{"formula": "WNbVMoO10", "sg": "Pmm2, no. 25", "xc": "PBEsol", "mean shortest distance from Nb to any other atom [Å]": 1.825}
{"formula": "Nb3S2O2", "sg": "Pm", "xc": "PBE", "mean shortest distance from Nb to any other atom [Å]": 2.140}